Crystal  Symmetry  Method  Calculated band gap [eV]
SnInGeTe  P-3m1  HSE06  0.38